Simulation summary

Compound; Space group; Theory; Remark; Enthalpy of formation [eV atom⁻¹]; measured
Fe3GaN; Pm-3m; DFT (PBEsol); -; -0.3; -
MgZnSe2; R3m; PET-MAD-S 1.6 (machine-learned potential); -; -1.2; -
TiO2; Pnma; r2SCAN meta-GGA; doubtful: it includes the strain energy of another functional's geometry; -3.3; TiO2 (tetragonal): formation enthalpy -945.4 kJ/mol (298 K)
LaFe9In2; P4/mbm; DFT (PBE); -; 0.0; -
Sc4YInN6; Pm; PW91; doubtful: it includes the strain energy of another functional's geometry; -1.5; -
In6AlAs7; I-4m2; DFT-LDA; -; -0.2; -
SnGe4Si; C2; optB88-vdW; -; 0.2; -
Ba2AlNbO6; Fm-3m; SevenNet-0 (machine-learned potential); -; -2.9; -
SrSnSe3; Pnma; MACE-MPA-0 (machine-learned potential); -; -0.9; -
Pb4SSeTe2; C2/m; DFT-LDA; -; -0.5; -
Ag14Co2O9; P-3; PBE+U; -; -0.3; -
cubic LaTiO3; Pm-3m; DFT (PBEsol); -; -3.3; -